Relaxed structures from a DFT study of interstitial O near the interface of SiO2 on Si(110)

They can include metastable forms and reference structures, such as a clean host or a free molecule. Learned potentials proposed many of the starting structures, and made any amorphous part.

A periodic cell (H6O74Si152), relaxed in r2SCAN:
232
Lattice="10.8886 0 0 0 11.5491 0 -0.1241 0.8352 31.0585" pbc="T T T"
Si 1.503 0.333 0.602
Si 7.92 2.142 0.623
Si 1.469 4.08 0.575
Si 7.923 6.103 0.629
Si 2.771 6.047 0.741
Si 1.396 7.927 0.668
Si 2.711 9.877 0.706
Si 6.605 0.21 0.834
Si 2.9 2.218 0.785
Si 6.67 4.127 0.839
Si 6.634 8.042 0.835
Si 8.043 9.926 0.777
Si 9.476 2.193 2.442
Si 9.489 6.05 2.441
Si -0.005 0.298 2.477
Si 10.874 4.113 2.458
Si 10.839 7.976 2.54
Si 9.499 9.919 2.612
Si 4.049 6.042 2.709
Si 3.97 9.894 2.697
Si 5.332 0.251 2.771
Si 4.047 2.214 2.799
Si 5.396 4.125 2.777
Si 5.355 8.004 2.769
Si 1.272 0.286 4.498
Si 8.161 2.196 4.457
Si 1.266 4.131 4.482
Si 8.168 6.051 4.455
Si 1.274 7.97 4.517
Si 6.794 0.275 4.588
Si 2.618 2.21 4.618
Si 6.819 4.128 4.6
Si 2.633 6.048 4.565
Si 6.805 7.977 4.592
Si 2.613 9.903 4.581
Si 8.157 9.907 4.558
Si 9.482 2.2 6.421
Si 10.832 4.131 6.433
Si 9.48 6.057 6.424
Si 5.402 0.281 6.486
Si 10.839 0.281 6.452
Si 4.037 2.209 6.496
Si 5.414 4.129 6.49
Si 4.038 6.049 6.465
Si 5.406 7.976 6.488
Si 10.841 7.974 6.466
Si 4.035 9.902 6.471
Si 9.491 9.902 6.486
Si 1.33 0.279 8.375
Si 6.759 0.279 8.406
Si 2.686 2.208 8.412
Si 8.121 2.204 8.357
Si 1.321 4.13 8.361
Si 6.763 4.129 8.41
Si 2.69 6.051 8.392
Si 8.119 6.058 8.358
Si 1.331 7.976 8.387
Si 6.756 7.979 8.416
Si 2.692 9.902 8.407
Si 8.12 9.902 8.398
Si -0.033 0.277 10.302
Si 5.405 0.279 10.33
Si 4.045 2.205 10.334
Si 9.492 2.202 10.278
Si -0.04 4.133 10.287
Si 5.408 4.13 10.333
Si 4.049 6.055 10.318
Si 9.49 6.06 10.278
Si -0.027 7.978 10.318
Si 5.409 7.981 10.348
Si 4.046 9.902 10.342
Si 9.499 9.9 10.307
Si 2.675 2.204 12.244
Si 8.135 2.2 12.206
Si 1.323 4.136 12.217
Si 6.78 4.131 12.244
Si 2.691 6.057 12.236
Si 8.139 6.06 12.208
Si 8.15 9.901 12.232
Si 1.324 11.822 12.239
Si 6.781 11.817 12.238
Si 1.33 7.982 12.259
Si 6.777 7.989 12.273
Si 2.693 9.906 12.276
Si 4.065 2.187 14.141
Si 9.515 2.198 14.109
Si -0.029 4.127 14.143
Si 4.079 6.071 14.141
Si 9.5 6.066 14.124
Si 5.41 4.117 14.163
Si -0.021 7.982 14.198
Si 5.411 7.999 14.207
Si 4.034 9.912 14.229
Si 9.498 9.896 14.162
Si -0.027 11.823 14.17
Si 5.419 11.828 14.159
Si 8.214 2.209 16.048
Si 1.453 4.107 15.981
Si 2.711 6.065 16.036
Si 8.085 6.06 15.995
Si 8.085 9.908 16.044
Si 2.767 2.165 16.087
Si 6.79 4.104 16.067
Si 1.308 11.854 16.121
Si 6.791 11.859 16.069
Si 1.308 7.973 16.164
Si 6.708 7.994 16.181
Si 2.667 9.911 16.184
Si 9.518 5.95 17.818
Si 0.187 4.197 17.899
Si 9.423 9.937 17.948
Si 4.129 2.186 18.028
Si 9.631 2.342 17.961
Si 5.458 4.121 18.019
Si 4.027 5.988 17.969
Si 10.713 7.962 18.03
Si 5.473 11.804 18.018
Si 5.274 7.949 18.132
Si -0.07 11.822 18.062
Si 3.99 9.992 18.169
O 8.578 5.546 19.119
H 3.229 2.194 19.221
O 8.588 2.788 19.166
O 1.015 4.345 19.338
O 3.114 5.941 19.337
O 8.491 9.991 19.313
O 6.462 11.714 19.337
O 6.365 4.156 19.406
O 0.851 11.614 19.412
O 6.093 7.671 19.554
O 3.132 10.31 19.557
Si 7.95 4.176 19.721
Si 1.933 5.334 20.25
Si 7.445 10.799 20.235
Si 0.311 7.933 20.329
Si 1.772 10.688 20.374
O 1.073 6.577 20.825
O 1.072 9.292 20.789
H 9.872 7.939 20.97
Si 6.067 8.178 21.08
O 6.625 9.699 21.095
O 8.294 4.204 21.274
O 8.207 11.787 21.261
O 2.552 4.521 21.495
O 4.572 8.195 21.718
O 1.969 11.529 21.732
O 6.915 7.186 22.056
O 5.039 3.98 22.344
O 3.17 2.126 22.457
O 6.694 1.977 22.588
Si 3.44 3.72 22.56
Si 7.814 0.825 22.714
Si 8.772 4.611 22.74
O 9.131 6.19 22.886
Si 2.142 0.993 22.979
O 10.081 3.781 23.168
Si 6.169 3.315 23.313
Si 7.971 7.248 23.289
Si 4.393 8.355 23.322
O 9.125 1.352 23.464
O 0.8 1.736 23.507
O 8.317 8.823 23.497
O 7.461 4.242 23.64
O 3.054 9.175 23.642
O 7.146 11.224 23.594
Si 10.277 2.365 23.937
O 5.697 9.116 23.922
O 4.277 6.89 24.017
O 3.1 4.137 24.101
Si 7.163 9.75 24.193
O 2.729 11.703 24.24
O 5.423 3.03 24.735
O 0.766 10.071 24.69
Si 2.374 10.189 24.713
O 7.513 6.765 24.792
H 0.342 9.21 24.778
Si 4.107 3.771 25.333
O 0.103 7.1 25.436
O 10.094 2.655 25.53
Si 4.053 6.661 25.607
O 7.446 9.894 25.777
O 4.551 5.178 26.03
O 2.492 6.769 25.995
O 9.759 7.615 26.042
O 9.055 5.017 26.139
Si 8.496 6.529 26.067
O 2.969 9.845 26.183
H 6.704 0.744 26.279
O 3.35 2.775 26.339
O 4.79 7.887 26.359
Si 9.436 3.538 26.713
Si 1.116 7.026 26.753
Si 6.747 10.935 26.818
Si 4.189 9.238 27.049
O 5.263 10.416 27.135
O 8.113 2.86 27.373
O 7.762 7.052 27.392
O 1.38 1.379 27.541
O 1.073 8.37 27.616
Si 2.656 2.355 27.723
O 0.78 5.859 27.784
O 10.453 3.64 27.972
O 7.518 10.91 28.235
O 9.889 12.063 28.352
O 2.156 3.709 28.471
O 9.729 9.457 28.478
O 3.705 1.535 28.646
Si 0.753 4.501 28.633
O 3.814 8.777 28.561
Si 0.573 12.165 28.718
Si 7.46 3.334 28.781
O 7.442 4.932 28.796
Si 7.292 6.521 28.831
Si 0.409 9.216 28.803
O 5.926 2.846 28.858
O 1.155 10.658 28.869
Si 8.97 10.829 28.883
O 5.749 6.955 28.994
Si 4.786 2.087 29.707
Si 4.65 7.929 29.661
O 8.301 2.839 30.09
O 8.217 7.055 30.065
O 0.712 1.366 30.151
O 0.505 4.826 30.197
O 0.528 8.53 30.262
O 3.61 6.991 30.461
O 8.87 10.883 30.494
O 5.485 0.908 30.561
O 5.438 8.956 30.631
H 3.525 10.693 30.618
O 3.993 3.078 30.715
H 5.562 5.016 30.79

A periodic cell (H6O74Si152, charge -1, net moment 1 μB), relaxed in r2SCAN:
232
Lattice="10.8886 0 0 0 11.5491 0 -0.1241 0.8352 31.0585" pbc="T T T"
Si 1.562 4.102 0.525
Si 1.531 0.321 0.608
Si 7.974 2.168 0.624
Si 7.996 6.093 0.629
Si 2.947 2.208 0.734
Si 2.908 6.05 0.683
Si 1.476 7.897 0.672
Si 2.754 9.873 0.702
Si 6.676 0.212 0.819
Si 6.713 4.141 0.841
Si 8.107 9.919 0.808
Si 6.717 8.037 0.87
Si 9.544 2.209 2.437
Si 0.078 4.121 2.438
Si 9.559 6.042 2.442
Si 0.055 0.307 2.5
Si 0.031 7.963 2.551
Si 9.582 9.916 2.621
Si 5.381 0.255 2.75
Si 4.104 6.042 2.703
Si 4.023 9.891 2.689
Si 4.073 2.205 2.774
Si 5.43 4.116 2.773
Si 5.406 7.997 2.782
Si 8.214 2.199 4.446
Si 8.217 6.045 4.446
Si 1.323 0.288 4.513
Si 1.315 4.13 4.481
Si 1.328 7.968 4.531
Si 6.844 0.275 4.568
Si 2.668 2.211 4.614
Si 6.862 4.123 4.59
Si 2.682 6.046 4.558
Si 6.858 7.975 4.597
Si 2.665 9.903 4.577
Si 8.21 9.906 4.551
Si 9.52 2.2 6.418
Si -0.017 4.13 6.426
Si 9.517 6.054 6.422
Si -0.012 0.279 6.456
Si 5.448 0.28 6.471
Si 4.081 2.207 6.49
Si 5.457 4.127 6.483
Si 4.081 6.047 6.459
Si -0.011 7.972 6.467
Si 5.449 7.974 6.488
Si 4.079 9.902 6.468
Si 9.528 9.901 6.489
Si 1.361 0.277 8.378
Si 6.789 0.277 8.399
Si 2.718 2.205 8.402
Si 8.152 2.203 8.35
Si 1.352 4.128 8.356
Si 6.793 4.128 8.407
Si 2.722 6.05 8.384
Si 8.149 6.056 8.355
Si 1.361 7.974 8.387
Si 6.786 7.977 8.421
Si 2.723 9.9 8.4
Si 8.149 9.9 8.398
Si 5.426 0.277 10.319
Si 4.064 2.203 10.328
Si 9.514 2.2 10.274
Si -0.018 4.131 10.278
Si 5.428 4.128 10.325
Si 4.068 6.054 10.316
Si 9.511 6.058 10.278
Si -0.005 7.977 10.314
Si 5.43 7.979 10.35
Si 4.066 9.9 10.339
Si 9.518 9.898 10.312
Si -0.012 11.824 10.3
Si 2.683 2.202 12.233
Si 8.146 2.199 12.198
Si 1.333 4.136 12.21
Si 6.791 4.13 12.238
Si 2.703 6.057 12.231
Si 8.151 6.059 12.205
Si 8.162 9.899 12.237
Si 1.333 11.818 12.238
Si 6.792 11.815 12.23
Si 1.338 7.98 12.259
Si 6.788 7.987 12.279
Si 2.703 9.903 12.269
Si 4.067 2.187 14.127
Si 9.518 2.196 14.103
Si -0.028 4.128 14.13
Si 5.41 4.118 14.149
Si 4.079 6.073 14.142
Si 9.498 6.064 14.129
Si 5.417 11.825 14.143
Si -0.022 7.981 14.195
Si 5.418 7.998 14.215
Si 4.036 9.906 14.224
Si 9.495 9.894 14.178
Si -0.025 11.818 14.166
Si 8.205 2.204 16.034
Si 1.448 4.111 15.965
Si 2.704 6.072 16.036
Si 8.068 6.055 15.996
Si 2.76 2.169 16.065
Si 6.777 4.098 16.055
Si 8.073 9.91 16.064
Si 1.316 11.852 16.109
Si 6.777 11.859 16.053
Si 1.287 7.973 16.166
Si 6.699 7.991 16.203
Si 2.663 9.902 16.176
Si 9.488 5.941 17.824
Si 9.621 2.336 17.942
Si 0.163 4.196 17.87
Si 4.104 2.182 18.008
Si 5.434 4.113 18.001
Si 4.01 5.987 17.977
Si 10.664 7.968 18.017
Si 9.408 9.974 17.971
Si -0.053 11.829 18.048
Si 5.446 11.802 17.992
Si 5.27 7.939 18.17
Si 3.985 9.977 18.16
O 8.576 2.77 19.146
O 8.573 5.516 19.138
H 3.201 2.19 19.198
O 0.989 4.334 19.304
O 3.079 5.936 19.33
O 6.425 11.724 19.31
O 6.345 4.134 19.378
O 8.533 10.119 19.365
O 0.859 11.617 19.401
O 3.124 10.293 19.54
O 6.063 7.668 19.602
Si 7.925 4.144 19.723
Si 1.885 5.329 20.231
Si 0.263 7.929 20.306
Si 7.412 10.867 20.261
Si 1.765 10.667 20.361
O 1.054 9.271 20.746
O 1.009 6.566 20.786
H 9.825 7.962 20.944
Si 6.079 8.197 21.133
O 6.632 9.719 21.08
O 8.206 4.13 21.282
O 8.039 11.921 21.306
O 2.469 4.516 21.479
O 1.967 11.462 21.734
O 4.598 8.259 21.791
O 6.958 7.216 22.087
O 3.075 2.108 22.37
O 4.911 4.004 22.399
Si 3.319 3.696 22.561
Si 8.675 4.611 22.737
Si 7.65 0.848 22.809
O 6.556 2.028 22.821
O 9.154 6.164 22.762
Si 2.051 0.992 22.938
O 9.924 3.721 23.204
O 0.651 1.697 23.329
Si 8.096 7.292 23.27
Si 6.034 3.428 23.434
Si 4.419 8.374 23.408
O 8.401 8.893 23.395
O 8.988 1.282 23.567
O 7.327 4.387 23.627
O 6.97 11.166 23.567
O 3.233 9.381 23.781
Si 10.18 2.298 23.935
O 4.038 6.911 23.982
O 5.825 8.907 24.032
O 2.872 4.036 24.084
Si 7.222 9.713 24.188
O 2.593 11.818 24.275
O 0.774 10.011 24.656
O 7.86 6.885 24.829
Si 2.356 10.295 24.797
O 5.274 3.269 24.865
H 0.416 9.15 24.899
Si 3.835 3.841 25.392
O 10.138 2.539 25.532
Si 3.505 6.752 25.522
O 1.92 7.03 25.598
O 7.621 9.925 25.738
O 10.339 7.175 25.873
O 9.066 4.891 26.055
O 3.999 5.302 26.055
Si 8.871 6.504 26.061
O 4.315 7.885 26.347
O 2.869 10.104 26.323
H 6.759 12.255 26.344
O 3.177 2.802 26.416
Si 9.535 3.484 26.708
Si 6.805 10.864 26.795
Si 0.793 6.932 26.858
O 5.327 10.281 26.938
Si 4.063 9.305 27.067
O 8.223 2.828 27.425
O 8.128 7.056 27.392
O 1.396 1.276 27.632
O 1.716 5.658 27.59
O 1.129 8.315 27.677
Si 2.6 2.337 27.85
O 10.634 3.627 27.867
O 10.727 6.135 28.132
O 7.505 10.77 28.25
O 9.871 11.971 28.353
O 9.737 9.36 28.501
O 3.768 1.515 28.648
Si 0.801 4.654 28.593
O 3.9 8.933 28.641
O 7.424 4.97 28.738
Si 7.522 3.373 28.773
O 2.091 3.554 28.761
Si 7.453 6.572 28.763
Si 0.544 12.088 28.777
O 6.004 2.835 28.86
O 5.935 7.148 28.858
Si 0.419 9.127 28.85
Si 8.969 10.728 28.885
O 1.129 10.588 28.971
Si 4.795 8.008 29.623
Si 4.863 2.061 29.69
O 8.368 2.93 30.103
O 8.306 7.027 30.084
O 0.618 1.277 30.225
O 0.552 4.905 30.212
O 0.517 8.478 30.334
O 3.806 7.015 30.445
O 5.586 0.878 30.534
O 8.886 10.817 30.497
H 3.587 10.71 30.632
O 5.556 9 30.653
O 4.112 3.029 30.754
H 5.625 5.043 30.775

A periodic cell (H6O74Si152), relaxed in r2SCAN:
232
Lattice="10.8886 0 0 0 11.5491 0 -0.1241 0.8352 31.0585" pbc="T T T"
Si 1.528 4.135 0.473
Si 1.52 0.339 0.567
Si 8 2.176 0.608
Si 8.023 6.108 0.604
Si 2.964 2.228 0.662
Si 2.93 6.057 0.661
Si 1.456 7.918 0.669
Si 2.772 9.878 0.677
Si 6.676 0.231 0.808
Si 6.722 4.163 0.816
Si 8.132 9.933 0.781
Si 6.72 8.061 0.857
Si 9.546 2.23 2.431
Si 0.094 4.129 2.423
Si 9.558 6.063 2.439
Si 0.079 0.32 2.488
Si 0.047 7.966 2.565
Si 9.591 9.94 2.605
Si 5.38 0.268 2.732
Si 4.051 2.237 2.736
Si 5.445 4.122 2.749
Si 4.1 6.067 2.693
Si 4.017 9.91 2.674
Si 5.422 8.006 2.776
Si 8.218 2.209 4.434
Si 8.222 6.053 4.439
Si 1.329 0.306 4.505
Si 1.315 4.147 4.471
Si 1.331 7.985 4.541
Si 8.216 9.918 4.534
Si 6.836 0.299 4.557
Si 2.681 2.22 4.6
Si 6.856 4.144 4.585
Si 2.693 6.05 4.556
Si 6.859 7.994 4.598
Si 2.677 9.909 4.574
Si -0.007 0.286 6.447
Si 9.517 2.217 6.412
Si -0.013 4.136 6.419
Si 9.515 6.067 6.421
Si 5.454 0.288 6.468
Si 4.082 2.222 6.486
Si 5.461 4.134 6.481
Si 4.082 6.062 6.463
Si -0.011 7.979 6.471
Si 5.454 7.982 6.491
Si 4.08 9.917 6.469
Si 9.523 9.92 6.481
Si 8.157 2.207 8.349
Si 1.355 0.291 8.377
Si 6.788 0.289 8.399
Si 2.719 2.211 8.398
Si 1.348 4.14 8.356
Si 6.793 4.139 8.409
Si 2.721 6.056 8.385
Si 8.153 6.06 8.355
Si 1.355 7.988 8.394
Si 6.786 7.988 8.425
Si 2.723 9.907 8.4
Si 8.153 9.906 8.397
Si -0.012 0.278 10.303
Si 5.425 0.28 10.32
Si 4.06 2.211 10.328
Si 9.511 2.209 10.279
Si -0.017 4.135 10.281
Si 5.427 4.131 10.325
Si 4.064 6.063 10.321
Si 9.509 6.066 10.283
Si -0.007 7.981 10.322
Si 4.061 9.91 10.343
Si 9.514 9.907 10.316
Si 5.429 7.982 10.354
Si 2.682 2.202 12.235
Si 8.143 2.2 12.201
Si 1.331 4.141 12.215
Si 6.785 4.136 12.242
Si 2.701 6.058 12.238
Si 8.146 6.06 12.208
Si 8.158 9.901 12.241
Si 1.329 11.823 12.244
Si 6.785 11.821 12.234
Si 1.334 7.985 12.268
Si 6.782 7.993 12.287
Si 2.702 9.903 12.275
Si 4.061 2.189 14.133
Si 9.513 2.198 14.108
Si -0.033 4.127 14.134
Si 9.492 6.066 14.133
Si 5.412 11.823 14.147
Si 5.405 4.116 14.153
Si 4.073 6.074 14.151
Si -0.027 7.979 14.201
Si 5.414 7.995 14.224
Si 4.03 9.907 14.232
Si 9.488 9.896 14.184
Si -0.029 11.816 14.172
Si 8.201 2.199 16.038
Si 1.439 4.11 15.971
Si 8.063 6.05 15.997
Si 2.696 6.069 16.044
Si 2.752 2.164 16.069
Si 6.771 4.095 16.057
Si 8.068 9.903 16.068
Si 1.308 11.85 16.115
Si 6.773 11.856 16.054
Si 1.278 7.971 16.175
Si 6.692 7.986 16.213
Si 2.657 9.897 16.183
Si 9.481 5.935 17.83
Si 0.157 4.188 17.882
Si 4.095 2.173 18.011
Si 9.612 2.33 17.954
Si 5.422 4.104 18.001
Si 3.998 5.978 17.991
Si 10.66 7.957 18.027
Si 9.404 9.964 17.979
Si 5.442 11.794 17.993
Si -0.06 11.821 18.06
Si 5.264 7.926 18.187
Si 3.982 9.967 18.167
O 8.559 2.769 19.141
O 8.554 5.509 19.128
H 3.187 2.179 19.196
O 0.985 4.323 19.307
O 3.073 5.911 19.341
O 6.433 11.72 19.294
O 6.33 4.128 19.371
O 8.521 10.102 19.361
O 0.861 11.605 19.399
O 3.121 10.287 19.536
O 6.058 7.652 19.607
Si 7.908 4.141 19.73
Si 1.881 5.307 20.253
Si 0.261 7.917 20.324
Si 7.404 10.857 20.262
Si 1.766 10.658 20.37
O 1.056 9.26 20.741
O 1.005 6.551 20.789
H 9.816 7.954 20.944
Si 6.073 8.184 21.146
O 6.607 9.712 21.062
O 8.182 4.13 21.282
O 8.037 11.912 21.295
O 2.454 4.486 21.494
O 1.974 11.454 21.732
O 4.589 8.242 21.791
O 6.967 7.213 22.087
O 3.078 2.088 22.404
O 4.896 3.998 22.409
Si 3.31 3.679 22.591
Si 8.657 4.611 22.741
O 9.153 6.158 22.737
Si 7.639 0.842 22.799
O 6.558 2.031 22.793
Si 2.034 0.978 22.949
O 9.901 3.708 23.185
O 0.629 1.694 23.283
Si 8.115 7.296 23.27
Si 6.024 3.414 23.437
Si 4.411 8.365 23.413
O 8.399 8.905 23.368
O 6.943 11.161 23.544
O 8.977 1.26 23.56
O 7.308 4.388 23.631
O 3.244 9.398 23.773
Si 10.165 2.286 23.914
O 4.021 6.913 23.989
O 5.828 8.891 24.02
O 2.867 4.025 24.111
Si 7.216 9.711 24.17
O 2.514 11.789 24.299
O 0.755 9.899 24.668
O 7.923 6.899 24.828
Si 2.322 10.252 24.802
O 5.262 3.207 24.86
H 0.442 9.03 24.954
Si 3.851 3.839 25.409
O 10.138 2.52 25.507
Si 3.519 6.734 25.545
O 1.943 7.007 25.642
O 7.613 9.938 25.719
O 10.401 7.169 25.901
O 9.076 4.886 26.029
O 4.112 5.3 26.02
Si 8.934 6.51 26.07
H 6.761 0.724 26.337
O 2.844 10.074 26.329
O 4.347 7.881 26.353
O 3.173 2.845 26.467
Si 9.582 3.495 26.682
Si 6.792 10.876 26.768
O 5.308 10.307 26.915
Si 0.836 6.818 26.954
Si 4.065 9.302 27.047
O 8.273 2.846 27.431
O 8.101 7.069 27.356
O 1.885 5.632 27.621
O 1.432 1.255 27.653
O 10.721 3.603 27.801
O 1.154 8.24 27.762
Si 2.587 2.373 27.892
O 10.636 6.074 28.096
O 7.492 10.768 28.231
O 9.877 11.952 28.31
Si 0.806 4.746 28.52
O 9.721 9.34 28.507
O 3.926 8.952 28.637
O 3.78 1.538 28.666
Si 7.493 6.59 28.741
Si 7.574 3.392 28.765
O 7.472 4.987 28.798
Si 8.962 10.722 28.843
Si 0.544 12.061 28.751
O 6.057 2.845 28.869
O 2.061 3.531 28.865
O 5.963 7.141 28.879
Si 0.4 9.091 28.855
O 1.109 10.557 28.991
Si 4.817 8.016 29.596
Si 4.898 2.078 29.667
O 8.409 2.933 30.11
O 8.32 7.087 30.08
O 0.572 1.235 30.223
O 0.522 4.952 30.19
O 3.826 7.04 30.448
O 0.459 8.486 30.379
O 5.602 0.883 30.526
O 8.875 10.851 30.465
H 3.606 10.731 30.61
O 5.564 9.006 30.652
O 4.175 3.049 30.764
H 5.63 5.051 30.757

A periodic cell (H6O74Si152), relaxed in r2SCAN:
232
Lattice="10.8886 0 0 0 11.5491 0 -0.1241 0.8352 31.0585" pbc="T T T"
Si 1.525 4.08 0.528
Si 1.522 0.305 0.609
Si 7.94 2.141 0.625
Si 7.974 6.068 0.638
Si 2.87 6.025 0.69
Si 1.452 7.885 0.653
Si 2.74 9.854 0.697
Si 6.636 0.195 0.828
Si 2.919 2.192 0.766
Si 6.688 4.117 0.842
Si 8.083 9.916 0.802
Si 6.704 8.021 0.858
Si 9.513 2.182 2.429
Si 0.037 4.098 2.428
Si 9.533 6.026 2.445
Si 0.026 0.282 2.484
Si 0.007 7.945 2.535
Si 9.553 9.894 2.616
Si 4.08 6.027 2.702
Si 4.004 9.87 2.687
Si 5.356 0.235 2.758
Si 4.065 2.195 2.785
Si 5.413 4.107 2.775
Si 5.394 7.981 2.772
Si 8.193 2.18 4.444
Si 8.198 6.029 4.45
Si 1.303 0.267 4.498
Si 1.296 4.112 4.466
Si 1.306 7.95 4.52
Si 6.826 0.256 4.57
Si 2.646 2.192 4.611
Si 6.846 4.107 4.591
Si 2.661 6.03 4.556
Si 6.838 7.956 4.595
Si 2.645 9.883 4.572
Si 8.19 9.885 4.551
Si -0.026 0.261 6.446
Si 9.506 2.182 6.411
Si 10.857 4.112 6.417
Si 9.504 6.037 6.42
Si 5.431 0.262 6.471
Si 4.065 2.189 6.486
Si 5.44 4.109 6.481
Si 4.065 6.029 6.456
Si -0.026 7.955 6.461
Si 5.432 7.956 6.485
Si 4.063 9.884 6.462
Si 9.514 9.883 6.484
Si 8.141 2.185 8.344
Si 1.342 4.11 8.346
Si 1.35 0.26 8.368
Si 6.779 0.26 8.395
Si 2.707 2.188 8.399
Si 6.782 4.11 8.403
Si 2.71 6.032 8.381
Si 8.138 6.038 8.35
Si 1.351 7.957 8.379
Si 6.776 7.959 8.415
Si 2.712 9.883 8.395
Si 8.138 9.883 8.393
Si 4.059 2.186 10.323
Si 9.508 2.183 10.265
Si -0.025 4.114 10.269
Si 5.421 4.111 10.323
Si 4.063 6.036 10.31
Si 9.505 6.041 10.269
Si -0.012 7.959 10.307
Si 5.423 7.962 10.344
Si 4.061 9.883 10.332
Si 9.513 9.881 10.303
Si -0.019 11.807 10.291
Si 5.419 11.809 10.316
Si 2.681 2.185 12.229
Si 8.144 2.182 12.189
Si 1.332 4.119 12.198
Si 6.79 4.113 12.235
Si 2.7 6.04 12.225
Si 8.148 6.042 12.197
Si 8.16 9.882 12.229
Si 1.331 11.802 12.227
Si 6.791 11.798 12.225
Si 1.337 7.963 12.25
Si 6.787 7.971 12.271
Si 2.7 9.886 12.261
Si 4.07 2.17 14.123
Si 9.521 2.181 14.09
Si -0.025 4.112 14.119
Si 5.412 4.101 14.149
Si 9.501 6.048 14.115
Si 4.083 6.056 14.133
Si 5.419 11.809 14.139
Si -0.019 7.963 14.187
Si 5.417 7.981 14.206
Si 4.038 9.891 14.213
Si 9.499 9.877 14.166
Si -0.023 11.803 14.156
Si 8.209 2.189 16.019
Si 1.457 4.094 15.951
Si 8.072 6.041 15.98
Si 2.715 6.053 16.03
Si 8.077 9.892 16.049
Si 6.785 11.843 16.048
Si 2.769 2.153 16.064
Si 6.783 4.083 16.057
Si 1.321 11.837 16.097
Si 1.301 7.956 16.155
Si 6.703 7.975 16.192
Si 2.67 9.888 16.165
Si 0.166 4.18 17.848
Si 9.498 5.93 17.8
Si 9.628 2.317 17.921
Si 4.117 2.169 18.01
Si 5.453 4.098 18.015
Si 4.024 5.97 17.974
Si 10.68 7.95 18.006
Si 9.415 9.948 17.952
Si -0.054 11.81 18.03
Si 5.461 11.79 17.991
Si 3.995 9.968 18.145
Si 5.276 7.927 18.159
O 8.582 2.752 19.126
O 8.578 5.51 19.114
H 3.214 2.17 19.201
O 0.987 4.325 19.287
O 3.089 5.923 19.328
O 8.53 10.072 19.347
O 6.434 11.706 19.32
O 6.364 4.122 19.401
O 0.858 11.598 19.386
O 3.139 10.287 19.53
O 6.062 7.667 19.606
Si 7.953 4.133 19.704
Si 1.887 5.312 20.21
Si 7.433 10.842 20.246
Si 0.283 7.917 20.292
Si 1.774 10.658 20.339
O 1.077 9.258 20.739
O 1.022 6.55 20.787
H 9.851 7.958 20.948
Si 6.078 8.2 21.127
O 6.655 9.711 21.103
O 8.311 4.125 21.255
O 8.103 11.881 21.288
O 2.467 4.478 21.454
O 1.978 11.476 21.703
O 4.597 8.263 21.797
O 6.938 7.222 22.113
O 4.936 3.993 22.337
O 3.115 2.085 22.406
Si 3.346 3.681 22.522
O 6.596 2.023 22.733
Si 8.728 4.616 22.715
Si 7.699 0.852 22.766
O 9.164 6.183 22.786
Si 2.061 0.973 22.926
Si 6.076 3.419 23.349
O 9.974 3.759 23.251
Si 8.07 7.271 23.287
O 0.696 1.721 23.37
Si 4.422 8.359 23.407
O 9.014 1.324 23.545
O 8.402 8.872 23.457
O 7.359 4.384 23.572
O 7.022 11.186 23.56
O 0.131 10.19 23.746
O 3.172 9.288 23.799
H 10.289 9.55 23.777
Si 10.212 2.316 23.949
O 4.126 6.874 23.999
O 5.796 8.961 24.046
O 2.934 4.066 24.051
Si 7.209 9.739 24.202
O 2.589 11.752 24.254
O 5.344 3.257 24.796
O 7.803 6.845 24.843
Si 2.391 10.258 24.831
O 0.795 9.876 25.013
Si 3.906 3.792 25.329
Si 3.609 6.682 25.529
O 10.143 2.534 25.561
O 2.007 6.918 25.615
O 7.6 9.95 25.754
O 10.272 7.131 25.899
O 9.043 4.863 26.115
O 4.031 5.222 26.087
Si 8.798 6.462 26.073
O 3.275 2.669 26.287
O 2.913 10.058 26.346
H 6.626 12.252 26.303
O 4.356 7.831 26.375
Si 9.47 3.429 26.733
Si 0.8 7.038 26.68
Si 6.777 10.888 26.809
O 5.349 10.213 27.04
Si 4.087 9.246 27.108
O 8.144 2.77 27.406
O 8.128 7.03 27.427
O 1.386 1.301 27.564
O 1.031 8.304 27.646
Si 2.66 2.278 27.717
O 0.87 5.769 27.663
O 10.485 3.585 27.988
O 7.51 10.891 28.246
O 9.89 12.023 28.355
O 2.187 3.634 28.474
O 9.707 9.418 28.496
O 3.747 1.48 28.616
Si 0.804 4.468 28.59
O 7.406 4.931 28.71
O 3.841 8.845 28.657
Si 0.569 12.112 28.743
Si 7.468 3.331 28.77
Si 7.423 6.53 28.784
Si 0.386 9.168 28.829
O 5.941 2.828 28.852
O 5.908 7.104 28.869
O 1.14 10.603 28.91
Si 8.963 10.801 28.892
Si 4.765 7.951 29.649
Si 4.812 2.046 29.69
O 8.316 2.885 30.091
O 0.571 4.857 30.145
O 8.302 6.972 30.086
O 0.706 1.324 30.169
O 0.511 8.484 30.288
O 5.529 0.877 30.545
O 3.782 6.947 30.454
O 8.883 10.871 30.5
O 5.523 8.967 30.648
H 3.56 10.693 30.615
O 4.015 3.027 30.701
H 5.607 5.011 30.768
